DFT results

Calculations on a Si atom (bonded to 3 H and N) of intact adsorbed SiH3(NEt2) on bare Si(100), with buckled dimers (p(2×2)) (coverage 0.85 per nm²) with HSE06 ΔSCF on r²SCAN+rVV10 geometries (remark: its lab check passed, but had no case like this; at best metastable, as a reacted form is lower) yield a core-level Si 2p3/2 binding energy (from the vacuum level of the adsorbate-free surface, calibrated to one measured line) of 106.28 eV and a core-level Si 2p3/2 binding-energy shift (relative to the substrate's own line) of 1.99 eV.